First-principles data

r2SCAN meta-GGA gives LaY3Ge2Mo2O16 [C2] (+1.5% biaxial strain in the (010) plane) (remark: doubtful) a directionally averaged hole effective mass (harmonic mean) of 4.509 mₑ.
r²SCAN+rVV10 gives ZnGa$_2$SnN$_4$ [No. 6] a directionally averaged hole effective mass (harmonic mean) of 0.326 mₑ.
GGA-PBEsol predicts that LaCuF$_6$ [No. 148] (remark: doubtful) has a directionally averaged hole effective mass (harmonic mean) of 2.459 mₑ.
LAK gives scandium monosilicate [No. 62] (remark: doubtful) a directionally averaged hole effective mass (harmonic mean) of 4.517 mₑ.
r²SCAN+rVV10 gives magnesium thioaluminate [No. 166] a directionally averaged hole effective mass (harmonic mean) of 0.956 mₑ.
HSE06+D3 gives selenium(VI) oxide [No. 63] (at p = 2 GPa) (remark: doubtful) a directionally averaged hole effective mass (harmonic mean) of 2.757 mₑ.
HSE06 hybrid DFT gives ZnMn$_2$TiO$_6$ [No. 146] a directionally averaged hole effective mass (harmonic mean) of 3.103 mₑ and a max. atomic spin moment m$_s$ of 4.320 μ_B.
BEEF-vdW gives Hg$_3$Zn$_5$S$_7$Se [No. 156] a directionally averaged hole effective mass (harmonic mean) of 0.357 mₑ.
DFT-LDA gives SrPbH$_2$O$_2$ClBr [No. 156] a directionally averaged hole effective mass (harmonic mean) of 1.826 mₑ.
rVV10 predicts that C10H14O4Pt [P-1] (+0.5% biaxial strain in the (001) plane) (remark: doubtful) has a directionally averaged hole effective mass (harmonic mean) of 2.484 mₑ.
r2SCAN meta-GGA gives α-cristobalite germanium oxide [No. 92] (-2.4% axial strain along [110] at fixed cross-section) a directionally averaged hole effective mass (harmonic mean) of 2.590 mₑ, an elastic strain energy of 1.006 meV per atom and a stress along the uniaxial loading direction (positive for tension) of -0.910 GPa.
r²SCAN+rVV10 gives carbon dioxide [No. 167] (remark: doubtful) a directionally averaged hole effective mass (harmonic mean) of 5.114 mₑ.
MS-B86bl predicts that Pb$_3$CdS$_4$ [No. 123] has a directionally averaged hole effective mass (harmonic mean) of 0.129 mₑ.
r2SCAN meta-GGA predicts that AcLaTl$_2$Te$_3$Se [No. 12] (-0.5% (001) biaxial strain) has a directionally averaged hole effective mass (harmonic mean) of 0.314 mₑ, an elastic strain energy of 0.301 meV per atom and an average in-plane normal stress (+ tensile, − compressive) of -0.252 GPa.
rVV10 gives GaB$_5$N$_4$P$_2$ [No. 187] a directionally averaged hole effective mass (harmonic mean) of 0.531 mₑ.
TASK gives Na$_4$CdAs$_2$ [No. 166] (-1.2% (0001) biaxial strain) a directionally averaged hole effective mass (harmonic mean) of 0.987 mₑ.